{"compound": "Mn6InGaC2", "space_group": "Fm-3m", "system": "1 + 1 superlattice", "method": "LDA", "average volume per atom [Å³ per atom]": 10.8}
{"compound": "WS2", "system": "sheet, two layers, turned 180°, S over S", "method": "LDA", "electron affinity (EA) [eV]": 4.14}
{"compound": "ordered NbAs₀.₅P₀.₅", "space_group": "Imm2, No. 44", "method": "SevenNet-0 (machine-learned potential)", "enthalpy of formation [eV atom⁻¹]": -0.78}
{"compound": "WRuIr₂", "space_group": "Pmm2, No. 25", "method": "PBE", "remark": "doubtful: it includes the strain energy of another functional's geometry", "enthalpy of formation [eV atom⁻¹]": -0.24}